α-cristobalite SiO2(101) with 4.9 single silanols per nm², O atom (in F4HO2W; bonded to O and W) of the adsorbed product of the step O-WF5* + H2O2 → O-WF4(OOH)* + HF (earlier: WF6 binds at O-H and loses F as HF), coverage 0.61 per nm² by r²SCAN ΔSCF on r²SCAN+rVV10 geometries (remark: its lab check passed, but had no case like this; the product may have lower forms) -> initial-state contribution to the O 1s core-level shift relative to the substrate peak 2.42 eV
La2O3(0001) (hexagonal, hydroxylated, 10.0 OH/nm²), O atom (in C7H12NOZr; bonded to H and Zr; accepting 2 H bonds from O) of the adsorbed product of the step O-Zr(C5H5)(NMe2)2* + H2O → O-Zr(C5H5)(NMe2)(OH)* + HNMe2 (earlier: ZrCp(NMe2)3 binds at O-H and loses NMe2 as HNMe2), at a coverage of 0.83/nm² by r²SCAN ΔSCF on r²SCAN+rVV10 geometries (remark: its lab check passed, but had no case like this; one of several forms of this termination; the surface is metastable, as it has a lower form; the substrate's O line converged slowly; the product may have lower forms) -> initial-state contribution to the O 1s core-level shift relative to the substrate peak 1.12 eV